First-principles data

Task: estimate the CCSD(T)//ωB97X-D3(BJ) result for the gas-phase dissociative ionization e⁻ + SbMe2(NEt2) → SbMe(NEt2)⁺ + CH3 + 2 e⁻ (remark: not checked against measurements).
Answer: E_th (thermochemical, 0 K) 8.61 eV

Task: estimate the r2SCAN-D4//ωB97X-D3(BJ) result for the gas-phase ion-pair formation e⁻ + PH(NEtMe)2 → PH(NEtMe)⁻ + NEtMe⁺ (rearranged) + e⁻ (remark: not checked against measurements).
Answer: E_th (thermochemical, 0 K) 7.22 eV

Task: estimate the PBE0-D3(BJ)//ωB97X-D3(BJ) result for the gas-phase dissociative ionization e⁻ + SiCl3(NMe2) → SiCl3 + NMe2⁺ (rearranged) + 2 e⁻ (remark: not checked against measurements).
Answer: E_th (thermochemical, 0 K) 9.83 eV

Q: What does PBE0-D3(BJ)//ωB97X-D3(BJ) give for the gas-phase dissociative ionization e⁻ + SeMe(tBu) → SeMe⁺ + tBu + 2 e⁻ (remark: not checked against measurements)?
A: The E_th (thermochemical, 0 K) is 11.15 eV.

Q: What does PBE0-D3(BJ)//ωB97X-D3(BJ) give for the gas-phase dissociative ionization e⁻ + SeMe(NiPr2) → SeMe⁺ + NiPr2 + 2 e⁻ (remark: not checked against measurements)?
A: The E_th (thermochemical, 0 K) is 10.71 eV.

Q: What does r2SCAN-D4//ωB97X-D3(BJ) give for the gas-phase dissociative electron attachment e⁻ + Ni(allyl)(hfac) → Ni(allyl)⁻ + hfac (hfac: hexafluoroacetylacetonato) (remark: not checked against measurements)?
A: The E_th (thermochemical, 0 K) is 4.52 eV.

Q: What does ωB97M-V//ωB97X-D3(BJ) give for acac⁻ formation by DEA to gaseous PtF(acac), with PtF as the neutral co-fragment (acac: acetylacetonato) (remark: not checked against measurements)?
A: The E_th (thermochemical, 0 K) is 0.89 eV.

Task: estimate the B2GP-PLYP-D3(BJ)//ωB97X-D3(BJ) result for the gas-phase dissociative ionization e⁻ + AlMe2(iPr-amd) → AlMe2⁺ + iPr-amd + 2 e⁻ (iPr-amd: N,N'-diisopropylacetamidinato) (remark: not checked against measurements).
Answer: E_th (thermochemical, 0 K) 11.46 eV